- gaseous Cu(MeCp)2⁺, triplet, cation of: bis(methylcyclopentadienyl)copper: ωB97X-D3(BJ) (remark: a ground state's spin is unsure) stockholder (Hirshfeld) charge on Cu 0.59 e, Hirshfeld charge on each methylcyclopentadienyl ligand 0.20 e, spin population (Hirshfeld) of the copper atom 0.51, Hirshfeld spin population on each methylcyclopentadienyl ligand 0.75